[DFT-r2SCAN] orthorhombic MoFe2B4 in #71: longest Mo–neighbour distance in the first coordination sphere = 2.444 Å
[DFT-HSE06] wolframite-type nickel molybdate in #13, -1% equibiaxial strain in (001): longest Mo–neighbour distance in the first coordination sphere = 2.137 Å, relative change in the (001) interplanar spacing = 0.776 %